Computed values

VSi2 in P6222, O trapped at a vacancy of V / DFT (r2SCAN) (remark: not checked against measurements) / base-10 logarithm of the number of vacancies per host atom needed to bind half of the oxygen atoms at 100 °C: -25.5 / base-10 logarithm of the number of vacancies per host atom needed to bind half of the oxygen atoms at 400 °C: -14.4 / base-10 logarithm of the number of vacancies per host atom needed to bind half of the oxygen atoms at 800 °C: -9.2
cubic NiSi<sub>2</sub> in Fm-3m, bound O–vacancy pair, with the vacancy on the Si site, / PBEsol on rescaled r2SCAN geometries (remark: not checked against measurements) / base-10 logarithm of the number of vacancies per host atom needed to bind half of the oxygen atoms at 100 °C: -6.0 / base-10 logarithm of the number of vacancies per host atom needed to bind half of the oxygen atoms at 400 °C: -3.6 / base-10 logarithm of the number of vacancies per host atom needed to bind half of the oxygen atoms at 800 °C: -2.4